Simulation summary

Formula	Space group	System	Method	Result
Ba2BiBr	R-3m	-	DFT-HSE06	computed lowest direct bandgap 1.584 eV; GH 11.38 GPa; E_Hill 28.67 GPa; elastic constant C11 40.14 GPa; elastic constant C12 14.40 GPa; elastic constant C13 13.28 GPa
AlMo5W4	#123	-	PET-OMAD-S (machine-learned potential)	elastic constant C44 94.15 GPa; ν_VRH 0.330; longitudinal wave speed cL in a polycrystal 5.301 km s⁻¹; speed of sound (shear waves, polycrystal) 2.672 km s⁻¹; θD from elastic constants 358.6 K
H6NiPb	#166	-	DFT-HSE06	ΔHf 0.20 eV atom⁻¹
ordered Ta0.5Nb0.5	#129	-	DFT-r2SCAN	near-Fermi-level density of states (DOS, window half-width ≈ 0.4 eV) 1.318 states/eV per atom; configurational energy (Fd-3m ordering taken as zero) -8.453 meV/atom
LaO4W	#65	-	DFT-r2SCAN	θD from elastic constants 365.6 K
Ge2PbSi	#25	+1.5% (001) biaxial strain, out-of-plane dimension fixed	DFT-r2SCAN	mean nearest-neighbor separation 2.542 Å; minimum first-shell coordination distance d_min of Si 2.485 Å; d_max from Si to its first coordination shell 2.673 Å
CsNa2P	#225	-	DFT (LDA)	hole effective mass (harmonic mean over directions) 0.274 m0; GH 4.70 GPa; E_Hill 13.29 GPa; elastic constant C11 52.06 GPa; elastic constant C12 12.61 GPa
AlBa4InP2Sn2	#6	-	PET-OMAD-S (machine-learned potential)	ΔHf -0.73 eV atom⁻¹